Calculated properties

orthorhombic V$_2$CaO$_6$ (C222) by r2SCAN shifted to the HSE06 gap → onset of direct absorption at 1 per μm 4.20 eV, calculated onset above band gap 0.13 eV, onset of direct absorption at 10 per μm 4.72 eV, direct absorption at 589 nm 0.00 per μm, efficiency of an ideal solar cell 0.5 μm thick by direct absorption 0.0 %